First-principles data

interstitial H near the interface of pseudomorphic Si on Si0.75Ge0.25(001), 4.1 Å from interface 1 into the Si, q = +1: bonded to 2 Si, q = -1: bonded to 1 Si by r²SCAN (remark: one site in one model; shallow levels aren't counted) => preferred charge state in the p-type limit (Fermi level at the Si$_{0.75}$Ge$_{0.25}$ VBM) 1 e, stable charge state at the CBM of Si$_{0.75}$Ge$_{0.25}$ -1 e